Simulation summary

Cs4H4TeS3 in Cm, using the Rb4H4TeS3 cell parameters
functional: DD-PBE0
computed E_gap: 2.91 eV

ZnSnS3 in R-3
functional: r²SCAN+D3(BJ)
heat of formation: -0.67 eV per atom